Computed values

YAg2Al in Fm-3m, (110) surface, 7.1 Å film by DFT-PBEsol → surface energy 1.22 J/m2
ScPdNiGa in F-43m by DFT (r2SCAN) → density of states within about 0.2 eV of the Fermi level 0.524 states/eV per atom, mean Fermi velocity 5.623 10⁵ m/s
Sr4IrPd in C2/c by PET-MAD-S 1.6 (machine-learned potential) → volume 32.4 Å³/atom
CuAuSn in F-43m, (110) surface, 10.7 Å film by optB86b-vdW → work function 4.73 eV